First-principles data

clean (111) surface of copper, reaction SiMe2(tBu)(NMe2) → C8H20NSi* + H* (by C-H scission; SiMe2(tBu)(NMe2) = (tert-butyl)(dimethylamino)dimethylsilane), 0.88 nm² cell, gas at 10 Pa | transition-state theory on r2SCAN+rVV10 (remark: this method missed its lab check on sticking probabilities; assumes that the H is carried off) | log10 of the net rate per site in s⁻¹ at 150 °C, ignoring competing reactions: -0.9 | log10 of the net rate per site in s⁻¹ at 250 °C, ignoring competing reactions: -1.1 | log10 of the net rate per site in s⁻¹ at 350 °C, ignoring competing reactions: -1.1 | log10 of the net rate per site in s⁻¹ at 450 °C, ignoring competing reactions: -1.2
clean (0001) surface of ruthenium, reaction [C4H11O3P]* + Ru(PhEt)(Et-chd) → [C4H11O3P]Ru(PhEt)* + Et-chd (Ru(PhEt)(Et-chd) = (1-ethyl-1,4-cyclohexadiene)(ethylbenzene)ruthenium) at a full inhibitor layer of butylphosphonic acid (bound by BuPO3H2 → PC4H10O3* + ½ H2; 5.7 per nm²), 1.57 nm² cell, gas at 10 Pa | transition-state theory on optB88-vdW//r2SCAN+rVV10 (remark: not checked against measurements; crowded by its periodic images; from a constrained structure, not a true saddle; its electronic state is in doubt; the final products' energy is unknown; the reference layer relaxed to a lower form; with estimated vibrations) | log10 of the net rate per site in s⁻¹ at 150 °C, ignoring competing reactions: -71.0 | log10 of the net rate per site in s⁻¹ at 250 °C, ignoring competing reactions: -57.5 | log10 of the net rate per site in s⁻¹ at 350 °C, ignoring competing reactions: -48.3
clean TiN(100) surface, reaction [C5H7O2]* + Mo(PhEt)2 → [C5H7O2]Mo(PhEt)* + PhEt (Mo(PhEt)2 = bis(ethylbenzene)molybdenum) at a full inhibitor layer of acetylacetone (enol) (bound by Hacac → C5H7O2* + ½ H2; 3.4 per nm²), 1.78 nm² cell, gas at 10 Pa | transition-state theory on rev-vdW-DF2//r2SCAN+rVV10 (remark: not checked against measurements; a higher saddle may lie on the way; from a constrained structure, not a true saddle; the separated products may be too high; with estimated vibrations) | log10 of the net rate per site in s⁻¹ at 150 °C, ignoring competing reactions: -47.9 | log10 of the net rate per site in s⁻¹ at 250 °C, ignoring competing reactions: -39.1 | log10 of the net rate per site in s⁻¹ at 350 °C, ignoring competing reactions: -33.1
clean (110) surface of tungsten, reaction MoCl5 → MoCl4* + Cl* at a full inhibitor layer of 1,3-diisopropylimidazol-2-ylidene (bound by IiPr → C9H15N2* + ½ H2; 1.3 per nm²), 1.48 nm² cell, gas at 10 Pa | transition-state theory on optB88-vdW//r2SCAN+rVV10 (remark: not checked against measurements; an unconfirmed saddle; other bonds change too; the inhibitors move aside, over an unknown barrier; with estimated vibrations) | log10 of the net rate per site in s⁻¹ at 250 °C, ignoring competing reactions: 3.6 | log10 of the net rate per site in s⁻¹ at 400 °C, ignoring competing reactions: 3.1 | log10 of the net rate per site in s⁻¹ at 550 °C, ignoring competing reactions: 2.7
Si(100)-(2×1):H with one H per dimer atom, reaction Hf(NEtMe)4 → Hf(NEtMe)3* + NEtMe* (opening one of the surface's Si-Si bonds; Hf(NEtMe)4 = tetrakis(ethylmethylamido)hafnium), 1.18 nm² cell, gas at 10 Pa | transition-state theory on r2SCAN+rVV10 (remark: this method missed its lab check on sticking probabilities; crowded by its periodic images; the product can fall back, so it assumes a further step that takes 1 s; with estimated vibrations) | log10 of the net rate per site in s⁻¹ at 150 °C, ignoring competing reactions: -14.9 | log10 of the net rate per site in s⁻¹ at 250 °C, ignoring competing reactions: -15.1 | log10 of the net rate per site in s⁻¹ at 350 °C, ignoring competing reactions: -15.3 | log10 of the net rate per site in s⁻¹ at 450 °C, ignoring competing reactions: -15.4
amorphous TiO2 with 4.1 OH/nm², reaction SiMe3(NMe2) → SiC5H15N(H)* (in which the surface's O-H bond parts, with what it took from the surface in brackets; SiMe3(NMe2) = (dimethylamino)trimethylsilane), 1.46 nm² cell, gas at 10 Pa | transition-state theory on optB88-vdW//r2SCAN+rVV10 (remark: r2SCAN+rVV10 missed its lab check on sticking probabilities; no saddle was found; one patch of a glass that a learned potential made; the product can fall back, so it assumes a further step that takes 1 s) | log10 of the net rate per site in s⁻¹ at 150 °C, ignoring competing reactions: 4.2 | log10 of the net rate per site in s⁻¹ at 250 °C, ignoring competing reactions: 1.1 | log10 of the net rate per site in s⁻¹ at 350 °C, ignoring competing reactions: -1.5 | log10 of the net rate per site in s⁻¹ at 450 °C, ignoring competing reactions: -3.3
amorphous SiO2 with 4.1 OH per nm², reaction O-H* + RuO4 → O-RuO3(OH)* at a full inhibitor layer of acetic acid (bound by AcOH + OH* → C2H3O2* + H2O; 3.4 per nm²), 1.45 nm² cell, gas at 10 Pa | transition-state theory on HSE06-D3(BJ)//r2SCAN+rVV10 (remark: not checked against measurements; its electronic state is in doubt; one patch of a glass that a learned potential made; the product can fall back, so it assumes a further step that takes 1 s; the slab has a lower form; with estimated vibrations) | log10 of the net rate per site in s⁻¹ at 150 °C, ignoring competing reactions: -29.7 | log10 of the net rate per site in s⁻¹ at 250 °C, ignoring competing reactions: -26.4 | log10 of the net rate per site in s⁻¹ at 350 °C, ignoring competing reactions: -24.1
bare Co(0001), reaction Ru(tmm)(CO)3 → Ru(tmm)(CO)2* + CO* (Ru(tmm)(CO)3 = tricarbonyl(trimethylenemethane)ruthenium) at a full inhibitor layer of acetic acid (bound by AcOH → C2H3O2* + ½ H2; 6.8 per nm²), less one molecule per cell,, 1.47 nm² cell, gas at 10 Pa | transition-state theory on r2SCAN+rVV10 (remark: not checked against measurements; a spectator ligand has slipped on or left its metal; from a constrained structure, not a true saddle; other bonds change too; the inhibitors move aside, over an unknown barrier; the product can fall back, so it assumes a further step that takes 1 s; the top may be a constrained point on the way into the layer; with estimated vibrations) | log10 of the net rate per site in s⁻¹ at 150 °C, ignoring competing reactions: -24.5 | log10 of the net rate per site in s⁻¹ at 250 °C, ignoring competing reactions: -22.8 | log10 of the net rate per site in s⁻¹ at 350 °C, ignoring competing reactions: -21.6